ZB indium(III) arsenide, gold incorporated on the indium sublattice by r²SCAN+rVV10 (remark: this charge state isn't settled) → gold Bader net charge at a total defect charge of 0 -0.21 e